Compound	Space group	Method	Field gradient Vzz (Sr) [×10²¹ V/m²]	Field gradient's asymmetry (Sr)	Quadrupole coupling size (Sr) [MHz]	Highest NQR line (Sr) [MHz]	Field gradient Vzz (Bi) [×10²¹ V/m²]	Field gradient's asymmetry (Bi)
Sr$_2$BiZrO$_6$	#14	r²SCAN	-5.14	0.07	37.9	6.31	3.58	0.96